Q: What does r2SCAN on HSE06 geometries give for Cu replacing Zr (Cu_Zr) in monoclinic zirconium oxide (charge +1, spin 1, about C1 symmetry, nucleus: Zr with 7 O at 2.07 to 2.19 Å, 4.46 Å from the atom with the most spin) (remark: hardly checked against measurements for such a metal; a lower, rearranged state exists; the isotropic part is numerically unsure by about 3 MHz; the isotropic part lacks core polarization; in a test radical the isotropic part was over 25% off the all-electron value)?
A: The ⁹¹Zr isotropic hyperfine coupling constant is 6.70 MHz.

Task: estimate the PBEsol on HSE06 geometries result for a vacancy on the O sublattice (V_O) in HfZrO4 (hafnium zirconate) in Pc, monoclinic (polar orthorhombic phase, Hf and Zr in alternate (001) planes, charge +1, spin 1/2, on the O site with 1 Hf and 2 Zr at a mean 2.11 Å, about C1 symmetry, nucleus: Zr with 6 O at 2.10 to 2.22 Å, with the most spin) (remark: the isotropic part is numerically unsure by about 3 MHz; the isotropic part lacks core polarization).
Answer: ⁹¹Zr isotropic hyperfine coupling constant -117 MHz